Calculations on a freestanding 0.42 nm thick membrane with (110) surface orientation, made of ruthenium aluminide [#221] ([001] transport, 2 ML slab, 300 K) with DFT-r2SCAN (remark: not checked against measurements) yield a Sharvin conductance per width G_Sh/W at a Fermi-level offset of -0.2 eV of 5.49 G₀/nm, a Sharvin conductance per width G_Sh/W at a Fermi-level offset of -0.1 eV of 5.43 G₀/nm, a Sharvin conductance per width G_Sh/W at a Fermi-level offset of +0.1 eV of 4.63 G₀/nm and a Sharvin conductance per width G_Sh/W at a Fermi-level offset of +0.2 eV of 4.38 G₀/nm.